DFT results

compound & system & theory & remark & surface energy (mean of both faces, relative to the crystal and free O2 at 0 K) [J/m2] & energy relative to the bulk monoclinic (P21/c) phase and free O2 at 0 K [meV per cation] \\
\hline
slab model of the tetragonal Hf$_{0.5}$Zr$_{0.5}$O$_2$ (110) surface (P42/nmc, free-standing, 6 cation layers) & Miller indices referred to a 3.6 × 3.6 × 5.2 Å cell, alternating Hf and Zr planes, 2 O adsorbed as peroxide per 26 Å² cell on each surface & r²SCAN on r²SCAN+rVV10 geometries & not checked against measurements; it may have no barrier to the lower form; only metastable & 1.89 & 628.7 \\